According to RPBE at r2SCAN's lattice, the Li_Ga-Fe_Ga associate in GaN (gallium nitride) (charge state -2, Cs symmetry) has a mean distance from Li to 4 N neighbours (for the defect's Li) of 2.002 Å.